Computed values

M06-SX predicts that orthorhombic CsAsS3 (space group Immm) has a theoretical energy band gap of 3.0 eV.
MS-PBEl gives cubic La3Cu3Sb4 (space group I-43d) a theoretical energy band gap of 0.2 eV.
GGA-PBEsol gives hexagonal CeV2 (space group P6/mmm) a theoretical energy band gap of 0.0 eV.
HSE06 gives infinite-layer SrCuO2 (uniaxially strained by +1.5% along [001], zero transverse strain) a theoretical energy band gap of 0.0 eV. Experiment gives unstrained SrCuO2 (phase not stated) an optical gap of 1.8 eV (charge-transfer gap).